Within DFT (PBEsol), the band of the Si-O stretch of OH bonded to Si (the 3rd highest in wavenumber of 3 such; one mode per cell) at the reacting site after the step O-H* + Si(nPr)(OMe)3 → O-Si(OMe)3* + C3H8 on alpha-cristobalite SiO₂ (101) surface carrying 4.9 × 10¹⁴ single silanols/cm² (1.6 nm² cell) (remark: the product may have lower forms) is found to have a ⟨d⟩ of the stretching bonds of 1.641 Å.

The band of the W-F stretch of F bonded to Hf and W (mixed with the Hf-F stretch of F bonded to Hf and W; skeletal bend at W bonded to five F and two O; one mode per cell) at the reacting site after the step O-H* + WF6 → O-WF5* + HF on hydroxylated monoclinic HfO2(-111), with 2.3 terminal OH and 2.3 bridging OH per nm² (1.3 nm² cell) was studied in r2SCAN+rVV10 (remark: other bonds also changed, which the equation doesn't show; the product may have lower forms), where its ⟨d⟩ of the stretching bonds equals 2.098 Å, its bond-projected interatomic force constant in Cartesian coordinates equals 4.1 eV/Å² and its band composition (share of the assigned motion) equals 37 %.

The band of the N-H stretch of weakly hydrogen-bonded NH bonded to two Si (one mode per cell) at the reacting site after the step N-H* + SiCl4 → N-SiCl3* + HCl on β-Si3N4(0001) with 6.0 NH2 and 6.0 NH per nm² (1.5 nm² cell) was studied in DFT (PBEsol) (remark: the product may have lower forms), where its ⟨d⟩ of the stretching bonds equals 1.030 Å.

Within rev-vdW-DF2, the band of the O-H stretch of weakly hydrogen-bonded OH bonded to In and Zn (one mode per cell) at the reacting site after the step O-H* + O-SiH2(NEt2)* → (O)2SiH2* + HNEt2 (earlier: SiH2(NEt2)2 binds at O-H and loses NEt2 as HNEt2) on a-InGaZnO₄ (6.9 OH/nm²) (1.2 nm² cell) (remark: one small patch, and a learned potential made the glass; the product may have lower forms) is found to have a ⟨d⟩ of the stretching bonds of 0.981 Å.

The band of the symmetric B-H stretch of BH2 bonded to two Ge (one mode per cell) at the reacting site after the step B2H6(g) → BH3* + BH3(g) (at the two atoms of one dimer (bare Ge and bare Ge)) on otherwise H-terminated Ge(001)-2×1 (2.6 nm² cell) was studied in r2SCAN+rVV10 (remark: the product may have lower forms), where its ⟨d⟩ of the stretching bonds equals 1.196 Å and its bond-projected interatomic force constant in Cartesian coordinates equals 21.5 eV/Å².

The band of the Mo-Cl stretch of Cl bonded to Mo (one mode per cell) at the reacting site after the step MoO2Cl2 → MoO2Cl* + Cl* on bare Ir(111) surface (1.0 nm² cell) was studied in rev-vdW-DF2 (remark: the product may have lower forms), where its ⟨d⟩ of the stretching bonds equals 2.261 Å.

The band of the antisymmetric Cu-O stretch of O bonded to three Cu (2 modes per cell) at the reacting site after the step RuO4 → RuO3* + O* on bare Cu(111) surface (0.9 nm² cell) was studied in rev-vdW-DF2 (remark: the product may have lower forms), where its ⟨d⟩ of the stretching bonds equals 1.883 Å.

Within DFT (PBEsol), the band of the Si-H stretch of SiH bonded to three Si (4 modes per cell) at the reacting site before the step Si-H* + Hf(OMe)4 → Si-Hf(OMe)3* + MeOH on hydrogen-terminated silicon (100)-(2×1) with one hydrogen atom at each end of every dimer (1.2 nm² cell) is found to have a ⟨d⟩ of the stretching bonds of 1.506 Å.

Within r2SCAN+rVV10, the band of the antisymmetric Mo-O stretch of O bonded to Ga and Mo (one mode per cell) at the reacting site after the step MoO2Cl2 → MoO2Cl* + Cl* on GaAs(110), clean surface (1.4 nm² cell) (remark: the product may have lower forms) is found to have a ⟨d⟩ of the stretching bonds of 1.729 Å and a bond-projected interatomic force constant in Cartesian coordinates of 37.0 eV/Å².

Within DFT (PBEsol), the band of the Hf-O stretch of O bonded to Hf and three Mg (mixed with the Mg-O stretch of O bonded to Hf and three Mg; skeletal bend at Mg bonded to six O; one mode per cell) at the reacting site after the step O-H* + HfCl4 → O-HfCl3* + HCl on hydroxylated MgO(111) at a bridging-OH coverage of 13.1 per nm² (0.9 nm² cell) (remark: the product may have lower forms) is found to have a ⟨d⟩ of the stretching bonds of 1.929 Å.

Within r2SCAN+rVV10, the band of the antisymmetric C-H stretch of CH3 bonded to C (the highest in wavenumber of 3 such; 2 modes per cell) at the reacting site after the step ZnEt2 → ZnEt* + Et* on bare Rh(111) surface (1.0 nm² cell) (remark: the product may have lower forms) is found to have a ⟨d⟩ of the stretching bonds of 1.096 Å, a bond-projected interatomic force constant in Cartesian coordinates of 28.9 eV/Å² and a band composition (share of the assigned motion) of 78 %.

Within DFT (PBEsol), the band of the W-O stretch of O bonded to Ru and W (one mode per cell) at the reacting site after the step WF6 → WF5* + F* on Ru(0001) surface with a (2×2) overlayer of O in hcp hollows at 0.25 ML coverage (1.0 nm² cell) (remark: the product may have lower forms) is found to have a ⟨d⟩ of the stretching bonds of 1.777 Å.